First-principles data

Formula, Symmetry, Case, Functional, Remark, Result
monoclinic Al₄Ga₂P₃As₃, "Pm, No. 6", -1% isotropic strain within the (001) plane, r²SCAN, -, longest Al bond length in the first coordination shell 2.453 angstrom; lattice strain Δd/d_0 of the (001) planes 0.469 %
tetragonal Lu₂La₂Ge₂O, "I4/mmm, No. 139", -, HSE06, -, N(E) within ~0.2 eV of E_F 0.752 states/eV per atom
rhombohedral V₂ZrHfN₄, "R3m, No. 160", -, PBEsol, -, atomic volume 10.0 Å3/atom
orthorhombic CuNiY, "Pmma, No. 51", -, HSE06, doubtful: it includes the strain energy of another functional's geometry, ΔE_f -0.30 eV atom⁻¹
monoclinic NiAl, "C2/m, No. 12", +1.5% isotropic strain within the (001) plane, MACE-MPA-0 (machine-learned potential), -, E_strain 4.894 meV/atom; average in-plane stress (tensile positive) 3.935 GPa
cubic PtSrF₆, "Fm3̄m, No. 225", +3% isotropic strain within the (001) plane, r²SCAN, -, calculated band-gap energy 2.96 eV
C6F6, P21/c, -, HSE06+BSE, -, binding energy E_bind of the lowest momentum-direct exciton 2.143 eV; index of refraction at 589 nm (excitons included) 1.692
RuGa2Al6, P-62m, -, r2SCAN+rVV10, -, ΔE_f -0.20 eV atom⁻¹
C10H12N2, Cc, at 1.5 GPa, rVV10, without LO-TO splitting, highest-frequency Γ mode without LO–TO splitting 3117 cm⁻¹
monoclinic C₄I₂F₆Te, "C2/c, No. 15", -, rVV10, without LO-TO splitting, highest-frequency Γ mode without LO–TO splitting 1693 cm⁻¹
tetragonal CuPdLa₂, "P4/mmm, No. 123", -, r²SCAN, -, density 7.596 g/cm3; average nearest-neighbor distance ⟨d_NN⟩ 3.164 angstrom; length of lattice vector a 3.677 angstrom; lattice constant c 7.239 angstrom; La-site bond length averaged over the 8 nearest neighbours 3.168 angstrom
trigonal Pt₂HfSe₅Te, "P3m1, No. 156", +0.75% isotropic strain within the (0001) plane, r2SCAN+rVV10, -, E_strain 1.375 meV/atom; average in-plane stress (tensile positive) 1.164 GPa